{"compound": "Sc4NiAu2Zn", "space_group": "R-3m", "method": "DFT-r2SCAN", "absolute value of the nuclear quadrupole coupling constant of zinc [MHz]": 3.66, "highest pure quadrupole resonance frequency of zinc [MHz]": 1.10}
{"compound": "Ti4Pd4Au", "space_group": "I4/mmm", "method": "DFT-r2SCAN", "absolute value of the nuclear quadrupole coupling constant of palladium [MHz]": 51.8, "highest pure quadrupole resonance frequency of palladium [MHz]": 15.2}
{"compound": "Cs2KYbBr6", "space_group": "Fm-3m", "method": "r²SCAN+rVV10", "absolute value of the nuclear quadrupole coupling constant of potassium [MHz]": 0.020, "highest pure quadrupole resonance frequency of potassium [MHz]": 0.010, "EFG tensor eigenvalue V_zz for Br [×10²¹ V/m²]": 7.60, "EFG asymmetry parameter η at the Br site": 0.25, "absolute value of the nuclear quadrupole coupling constant of bromine [MHz]": 56.7, "highest pure quadrupole resonance frequency of bromine [MHz]": 28.7}
{"compound": "LiV2F6", "space_group": "P42/mnm", "method": "r²SCAN+U", "absolute value of the nuclear quadrupole coupling constant of vanadium [MHz]": 5.85, "highest pure quadrupole resonance frequency of vanadium [MHz]": 1.23}
{"compound": "Sr2Pd5Cu2Bi", "space_group": "P4/mbm", "method": "DFT-r2SCAN", "absolute value of the nuclear quadrupole coupling constant of copper [MHz]": 32.5, "highest pure quadrupole resonance frequency of copper [MHz]": 16.8, "EFG tensor eigenvalue V_zz for Bi [×10²¹ V/m²]": 31.8, "EFG asymmetry parameter η at the Bi site": 0.00, "absolute value of the nuclear quadrupole coupling constant of bismuth [MHz]": 324, "highest pure quadrupole resonance frequency of bismuth [MHz]": 54.1}
{"compound": "MgNiIr2", "space_group": "Cm", "method": "DFT-r2SCAN", "absolute value of the nuclear quadrupole coupling constant of nickel [MHz]": 6.74, "highest pure quadrupole resonance frequency of nickel [MHz]": 3.44}
{"compound": "Cs2MgTe2", "space_group": "Ibam", "method": "r²SCAN+rVV10", "absolute value of the nuclear quadrupole coupling constant of magnesium [MHz]": 2.02, "highest pure quadrupole resonance frequency of magnesium [MHz]": 0.591, "EFG tensor eigenvalue V_zz for Te [×10²¹ V/m²]": -9.54, "EFG asymmetry parameter η at the Te site": 0.04}
{"compound": "LaMg2PtAu", "space_group": "I4mm", "method": "DFT-r2SCAN", "absolute value of the nuclear quadrupole coupling constant of magnesium [MHz]": 2.58, "highest pure quadrupole resonance frequency of magnesium [MHz]": 0.724}
{"compound": "K3BAs2", "space_group": "C2/c", "method": "r²SCAN+rVV10", "absolute value of the nuclear quadrupole coupling constant of arsenic [MHz]": 20.9, "highest pure quadrupole resonance frequency of arsenic [MHz]": 10.5}
{"compound": "NaReBr6", "space_group": "C2/m", "method": "r²SCAN+rVV10", "absolute value of the nuclear quadrupole coupling constant of rhenium [MHz]": 372, "highest pure quadrupole resonance frequency of rhenium [MHz]": 108}
{"compound": "Hf2Ni3Cu4", "space_group": "C2/m", "method": "DFT-r2SCAN", "absolute value of the nuclear quadrupole coupling constant of copper [MHz]": 16.5, "highest pure quadrupole resonance frequency of copper [MHz]": 8.53}
{"compound": "NiRuAl2", "space_group": "P4/mmm", "method": "DFT-r2SCAN", "absolute value of the nuclear quadrupole coupling constant of ruthenium [MHz]": 36.2, "highest pure quadrupole resonance frequency of ruthenium [MHz]": 10.9, "EFG tensor eigenvalue V_zz for Al [×10²¹ V/m²]": 0.27, "EFG asymmetry parameter η at the Al site": 0.00, "absolute value of the nuclear quadrupole coupling constant of aluminum [MHz]": 0.960, "highest pure quadrupole resonance frequency of aluminum [MHz]": 0.288}
{"compound": "La2MgP2", "space_group": "P4/mbm", "method": "DFT-r2SCAN", "absolute value of the nuclear quadrupole coupling constant of magnesium [MHz]": 4.87, "highest pure quadrupole resonance frequency of magnesium [MHz]": 1.46, "EFG tensor eigenvalue V_zz for P [×10²¹ V/m²]": 4.15, "EFG asymmetry parameter η at the P site": 0.23}
{"compound": "PbGdAgS3", "space_group": "C2/m", "method": "DFT-r2SCAN", "absolute value of the nuclear quadrupole coupling constant of gadolinium [MHz]": 58.1, "highest pure quadrupole resonance frequency of gadolinium [MHz]": 29.4}
{"compound": "Rb3Sc(OH)6", "space_group": "R-3c", "method": "DFT-r2SCAN", "absolute value of the nuclear quadrupole coupling constant of scandium [MHz]": 4.16, "highest pure quadrupole resonance frequency of scandium [MHz]": 0.892, "EFG tensor eigenvalue V_zz for O [×10²¹ V/m²]": 14.0, "EFG asymmetry parameter η at the O site": 0.02, "absolute value of the nuclear quadrupole coupling constant of oxygen [MHz]": 8.67, "highest pure quadrupole resonance frequency of oxygen [MHz]": 2.60}
{"compound": "Cs2ScU3O12", "space_group": "R-3m", "method": "DFT-r2SCAN", "absolute value of the nuclear quadrupole coupling constant of scandium [MHz]": 5.35, "highest pure quadrupole resonance frequency of scandium [MHz]": 1.15}
{"compound": "Rb2Zn(SeO3)2", "space_group": "R-3m", "method": "DFT-r2SCAN", "absolute value of the nuclear quadrupole coupling constant of oxygen [MHz]": 8.35, "highest pure quadrupole resonance frequency of oxygen [MHz]": 2.49}
{"compound": "Nb5MnRu10B4", "space_group": "P4/m", "method": "DFT-r2SCAN", "absolute value of the nuclear quadrupole coupling constant of boron [MHz]": 0.186, "highest pure quadrupole resonance frequency of boron [MHz]": 0.102}
{"compound": "ThNiIn", "space_group": "P-62m", "method": "DFT-r2SCAN", "absolute value of the nuclear quadrupole coupling constant of indium [MHz]": 111, "highest pure quadrupole resonance frequency of indium [MHz]": 18.1}
{"compound": "C6H6Cl2FeN2S2", "space_group": "C2/c", "method": "r²SCAN+rVV10", "absolute value of the nuclear quadrupole coupling constant of chlorine [MHz]": 14.0, "highest pure quadrupole resonance frequency of chlorine [MHz]": 7.15}
{"compound": "C20H28CuNa2O26", "space_group": "C2/m", "method": "r²SCAN+rVV10", "absolute value of the nuclear quadrupole coupling constant of copper [MHz]": 125, "highest pure quadrupole resonance frequency of copper [MHz]": 63.9}
{"compound": "Rb4CoO4", "space_group": "P42/nmc", "method": "r²SCAN+U", "absolute value of the nuclear quadrupole coupling constant of cobalt [MHz]": 1.01, "highest pure quadrupole resonance frequency of cobalt [MHz]": 0.217, "EFG tensor eigenvalue V_zz for O [×10²¹ V/m²]": 4.06, "EFG asymmetry parameter η at the O site": 0.23, "absolute value of the nuclear quadrupole coupling constant of oxygen [MHz]": 2.51, "highest pure quadrupole resonance frequency of oxygen [MHz]": 0.746}
{"compound": "HfRuAl5", "space_group": "P4/mmm", "method": "DFT-r2SCAN", "absolute value of the nuclear quadrupole coupling constant of ruthenium [MHz]": 6.26, "highest pure quadrupole resonance frequency of ruthenium [MHz]": 1.88}
{"compound": "RbGaSn2F8", "space_group": "P-1", "method": "r²SCAN+rVV10", "absolute value of the nuclear quadrupole coupling constant of gallium [MHz]": 10.4, "highest pure quadrupole resonance frequency of gallium [MHz]": 5.72, "EFG tensor eigenvalue V_zz for Sn [×10²¹ V/m²]": -15.0, "EFG asymmetry parameter η at the Sn site": 0.21}